DFT results

With MACE-MPA-0 (machine-learned potential), we obtain for Nb3TaLi4O12 (R3) a transverse wave speed cT in a polycrystalline solid of 3.334 km/s and a θD from the mean sound velocity of 495.3 K.

Calculations on Ni2Cu3Au3 (P2/m) with EAM (force field) yield a transverse wave speed cT in a polycrystalline solid of 1.500 km/s and a θD from the mean sound velocity of 211.1 K.

Calculations on Cd6SeS2Te3 (P31m) with PET-OMat-S (machine-learned potential) yield a transverse wave speed cT in a polycrystalline solid of 1.594 km/s and a θD from the mean sound velocity of 168.6 K.

Calculations on Si3C5 (P-43m) with PET-OMat-S (machine-learned potential) yield a transverse wave speed cT in a polycrystalline solid of 7.964 km/s and a θD from the mean sound velocity of 1240 K.

Calculations on In6AsSb5 (Cm) with PET-OMat-S (machine-learned potential) yield a transverse wave speed cT in a polycrystalline solid of 1.843 km/s and a θD from the mean sound velocity of 186.8 K.

Calculations on Mg2CaAsN (C2/m) with DFT-PBE yield a transverse wave speed cT in a polycrystalline solid of 3.025 km/s and a θD from the mean sound velocity of 359.6 K.

Calculations on ErCsSe3S (Aem2) with MACE-MPA-0 (machine-learned potential) (remark: not the ground state) yield a transverse wave speed cT in a polycrystalline solid of 1.797 km/s and a θD from the mean sound velocity of 194.9 K.

With PET-OMat-S (machine-learned potential), we obtain for NiPt2Fe3 (C2/m) a transverse wave speed cT in a polycrystalline solid of 2.398 km/s and a θD from the mean sound velocity of 338.3 K.

With PET-OMat-S (machine-learned potential), we obtain for SnV12GeSi2 (Fm-3) a transverse wave speed cT in a polycrystalline solid of 2.884 km/s and a θD from the mean sound velocity of 403.2 K.

With DFT-PBEsol, we obtain for Ni3PtFe2 (P4/mmm) a transverse wave speed cT in a polycrystalline solid of 2.877 km/s and a θD from the mean sound velocity of 423.5 K.

With MACE-MPA-0+D3(BJ) (machine-learned potential), we obtain for In3GaAs3P (Amm2) a transverse wave speed cT in a polycrystalline solid of 2.110 km/s and a θD from the mean sound velocity of 236.1 K.

With r2SCAN+D3(BJ)-ATM, we obtain for Ta3ZrC4 (Pm-3m) a transverse wave speed cT in a polycrystalline solid of 4.332 km/s and a θD from the mean sound velocity of 632.1 K.

With EAM (force field), we obtain for CoPdPtNi (Pm) a transverse wave speed cT in a polycrystalline solid of 2.103 km/s and a θD from the mean sound velocity of 301.2 K.

Calculations on AlScGaInO6 (Cm) with MACE-MPA-0+D3(BJ) (machine-learned potential) yield a transverse wave speed cT in a polycrystalline solid of 2.807 km/s and a θD from the mean sound velocity of 413.2 K.

Calculations on Cs2HgTeS (Pmc21) with PET-MAD-S 1.6 (machine-learned potential) yield a transverse wave speed cT in a polycrystalline solid of 1.059 km/s and a θD from the mean sound velocity of 100.9 K.

Calculations on Sn3SiSSe7 (P1) with PET-MAD-S 1.6 (machine-learned potential) yield a transverse wave speed cT in a polycrystalline solid of 1.543 km/s and a θD from the mean sound velocity of 164.2 K.

With PET-OMat-S (machine-learned potential), we obtain for Ta3VNb2N6 (P31m) a transverse wave speed cT in a polycrystalline solid of 3.978 km/s and a θD from the mean sound velocity of 586.2 K.

With DFT-r2SCAN, we obtain for NaTlGa2Te4 (I422) a transverse wave speed cT in a polycrystalline solid of 1.536 km/s and a θD from the mean sound velocity of 163.1 K.

Calculations on ZnCd3Te2Se2 (Fmm2) with DFT-PBE yield a transverse wave speed cT in a polycrystalline solid of 1.722 km/s and a θD from the mean sound velocity of 182.6 K.

Calculations on Sn2MoWO10 (Pm) with DFT-PBEsol yield a transverse wave speed cT in a polycrystalline solid of 1.516 km/s and a θD from the mean sound velocity of 198.9 K.

With SevenNet-l3i5 (machine-learned potential), we obtain for Ba3Ti2NbO9 (P-3m1) a transverse wave speed cT in a polycrystalline solid of 3.668 km/s and a θD from the mean sound velocity of 508.8 K.

Calculations on Cu4ScY3 (Im-3m) with DFT-r2SCAN yield a transverse wave speed cT in a polycrystalline solid of 2.506 km/s and a θD from the mean sound velocity of 307.7 K.

Calculations on Ti2Ni3MnO8 (R-3m) with SevenNet-0 (machine-learned potential) yield a transverse wave speed cT in a polycrystalline solid of 3.295 km/s and a θD from the mean sound velocity of 495.7 K.

Calculations on W3ZrHf2N6 (P3) with PET-MAD-S 1.6 (machine-learned potential) yield a transverse wave speed cT in a polycrystalline solid of 3.483 km/s and a θD from the mean sound velocity of 509.0 K.